According to r2SCAN, Sc4Pd3Ge [R-3m] has a ρλ figure of merit along the worst transport axis of 13.7 ×10⁻¹⁶ Ω m².
At the r2SCAN level, Ni3As [Cmcm] shows a ρλ figure of merit along the worst transport axis of 17.5 ×10⁻¹⁶ Ω m² and a spin polarization of the current of 27 %.
According to r2SCAN, Ti2FeRh2CuAl2 [P-4m2] has a ρλ figure of merit along the worst transport axis of 15.3 ×10⁻¹⁶ Ω m².
At the r2SCAN level, SrRu2GeN [Cmcm] shows a ρλ figure of merit along the worst transport axis of 18.6 ×10⁻¹⁶ Ω m².